Experimentally, Y2O3 (Ia-3) has a band gap of 5.6 eV (approximate value). Calculations on hexagonal yttrium sesquioxide (P-3m1, #164) with MS2 yield a calculated band gap E<sub>g</sub> of 4.51 eV.
With TASK, we obtain for ScSeF (P4/nmm, #129) a calculated band gap E<sub>g</sub> of 1.25 eV.
Calculations on MnFeCo (Cmme, #67) (2/2 SL) with SCAN yield a calculated band gap E<sub>g</sub> of 0.00 eV.
With HSEsol, we obtain for PdTeSe (P-3m1) (2 + 2 superlattice) a calculated band gap E<sub>g</sub> of 0.00 eV.
When NbC (Fm-3m) is measured, the band gap is 0 eV (NaCl type, a metal, no gap). With r²SCAN, we obtain for rock-salt NbC (Fm-3m) a calculated band gap E<sub>g</sub> of 0.00 eV.
Calculations on La<sub>2</sub>CoNi (P-3m1, #164) (1/1 SL) with AM05 yield a calculated band gap E<sub>g</sub> of 0.00 eV.
With PBEsol, we obtain for NbPt<sub>3</sub> (I4/mmm, #139) a calculated band gap E<sub>g</sub> of 0.00 eV.
With HSE06, we obtain for BaCaMg<sub>4</sub>Sb<sub>4</sub> (Cmmm, #65) (1/1 SL) a calculated band gap E<sub>g</sub> of 0.63 eV.